DFT results

RPBE predicts that a Si dangling bond (backed by two Si and one Ge) near the interface of HfO2/SiO2 on Si0.75Ge0.25(001) strained to Si (0.4 Å into the Si0.75Ge0.25 from interface 1, the upper (001) face of Si0.75Ge0.25 against SiO2, total charge 0, reaction: Si-H + HF → Si-F + H2) (remark: one path at one site in one model; not checked against measurements) has an EIS − [E(neutral passivated site) + E(HF, gas)] of -0.60 eV, a TS energy vs. isolated neutral passivated site + HF(g) of 1.58 eV, an energy of the final configuration relative to an isolated uncharged passivated centre and one HF molecule in vacuum of -0.84 eV and an energy of the separated products relative to the separated reactants of -0.82 eV.
HISS predicts that a Si dangling bond (backed by two Si and one Ge, a centre of the Pb family) near the interface of SiO2 on Si0.5Ge0.5(001) strained to Si (0.9 Å into the Si0.5Ge0.5 from interface 1, total charge 0, reaction: Si-H + HF → Si-F + H2) (remark: one path at one site in one model; not checked against measurements) has an EIS − [E(neutral passivated site) + E(HF, gas)] of -0.21 eV, a TS energy vs. isolated neutral passivated site + HF(g) of 1.54 eV and an energy of the separated products relative to the separated reactants of -0.81 eV.